Task: estimate the mTASK result for a (010)-oriented surface of cobaltite (cobalt sulfarsenide) (11.0 Å thick).
Answer: EA 4.41 eV

Q: What does PBEsol give for the neutral Te vacancy (VTe) (site 3 of 9) in a sheet of Bi2Sc2Sb2Te9 (30 atoms per supercell) (remark: doubtful)?
A: The EA is 4.51 eV.

Q: What does mTASK give for a 2D form of YLiI4 (space group #10) (1L)?
A: The EA is 2.85 eV.

Q: What does r2SCAN+D3(BJ)-ATM give for a (100)-oriented surface of In2AgAsSe2 (space group #119) (8.5 Å thick)?
A: The EA is 4.65 eV.

Task: estimate the HISS+SOC result for a (100)-oriented surface of Na2UO4 (sodium monouranate) (space group #55) (14.2 Å thick) (remark: doubtful: the k-points may have missed a band edge, or a crossing of bands).
Answer: EA 2.96 eV

Q: What does HSE06 give for a (11-20)-oriented surface of Ba2Zn2SiSn (space group #187) (9.0 Å thick)?
A: The EA is 2.82 eV.

Task: estimate the LDA result for the (11-20) surface of SrBeSbH (space group P3m1) (4.2 Å film).
Answer: EA 3.19 eV

Task: estimate the LAK result for the (001) surface of LiCaAs (space group P4/nmm) (13.7 Å film).
Answer: EA 1.69 eV

Q: What does HSE06 give for the (010) surface of SrBiO2Cl (space group P21/m) (8.4 Å film)?
A: The EA is 1.83 eV.

Q: What does HSE06 give for a (11-20)-oriented surface of Ga4HgP4Se (space group #160) (7.8 Å thick)?
A: The EA is 3.79 eV.

Task: estimate the WC result for a (11-20)-oriented surface of VMnCsCl6 (space group #149) (9.5 Å thick).
Answer: EA 5.25 eV

Q: What does HSE06 give for a (100)-oriented surface of AlSb (aluminum antimonide) (space group #136) (11.2 Å thick)?
A: The EA is 4.60 eV.
In experiments on AlSb (zincblende, F-43m), the electron affinity is 3.6 eV (300 K).

Q: What does HSE06 give for the (010) surface of OsBiSe (space group P21/c) (12.8 Å film)?
A: The EA is 4.35 eV.

Task: estimate the HSE12 result for a (010)-oriented surface of Ba2Se3 (space group #36) (17.6 Å thick).
Answer: EA 2.18 eV

Task: estimate the HSEsol result for a (010)-oriented surface of ZnHgMgS3 (space group #44) (6.0 Å thick).
Answer: EA 3.68 eV

Q: What does r2SCAN give for a (11-20)-oriented surface of KTaO3 (potassium tantalate) (space group #148) (10.9 Å thick)?
A: The EA is 1.84 eV.

Q: What does HISS give for a (11-20)-oriented surface of NiMg2O3 (space group #164) (4.5 Å thick) (remark: doubtful: the run may have ended in a false, metastable or unconverged electronic or spin state)?
A: The EA is 2.07 eV.

Q: What does LDA give for a 2D form of SnHf2S6 (space group #162) (2-layer stack)?
A: The EA is 6.09 eV.

Task: estimate the PBEsol result for a (101)-oriented surface of CsHS (cesium hydrosulfide) (space group #87) (18.0 Å thick).
Answer: EA 1.08 eV

Task: estimate the HSE06+D3 result for a 2D form of ZrS2Br2 (space group #12) (1L).
Answer: EA 4.28 eV

Task: estimate the HSE12s result for the (110) surface of CaBi2O4 (space group Fdd2) (8.2 Å film).
Answer: EA 1.79 eV

Task: estimate the HISS result for a (100)-oriented surface of Sn2Pb3SeTe4 (space group #44) (8.9 Å thick).
Answer: EA 3.79 eV

Q: What does vdW-DF3-opt1 give for a (001)-oriented surface of Bi2O2S (bismuth oxysulfide) (space group #58) (5.7 Å thick)?
A: The EA is 4.94 eV.

Q: What does HSEsol give for a 2D form of TiPt3TeSe7 (space group #8) (1L) (remark: doubtful)?
A: The EA is 4.90 eV.

Task: estimate the r2SCAN+SOC result for a (11-20)-oriented surface of PbAgLa (space group #186) (4.9 Å thick).
Answer: EA 3.67 eV

Q: What does PBEsol give for a (110)-oriented surface of ordered K0.2Na0.8I (space group #139) (9.8 Å thick)?
A: The EA is 2.12 eV.

Task: estimate the HSEsol result for the (010) surface of AlNbO4 (space group P21212) (4.9 Å film).
Answer: EA 3.53 eV

Task: estimate the r2SCAN+D3(BJ) result for a 2D form of SnZrS2Se2 (space group #12) (3-layer stack).
Answer: EA 6.21 eV

Task: estimate the r2SCAN result for the (100) surface of Sr3GeO (space group Pnma) (7.1 Å film).
Answer: EA 1.77 eV

Q: What does HSE06+D3 give for a 2D form of MoWSnS6 (space group #8) (1L)?
A: The EA is 5.18 eV.

Q: What does r2SCAN give for a (010)-oriented surface of In2ScYN4 (space group #11) (5.0 Å thick)?
A: The EA is 3.11 eV.

Q: What does r2SCAN give for a (100)-oriented surface of ordered PbS0.5Se0.5 (space group #31) (8.6 Å thick)?
A: The EA is 3.28 eV.